Simulation summary

compound  case  functional  remark  electric quadrupole coupling constant C_Q of the O-17 nucleus [MHz]
InGaZnO4 (amorphous, low density, 5.53 g/cm³)  O atom (bonded to 2 In and 2 Ga at 1.87 to 2.34 Å), pristine, quenched model 2  r²SCAN with semicore states  such values missed their lab check; a learned potential made the glass  2.91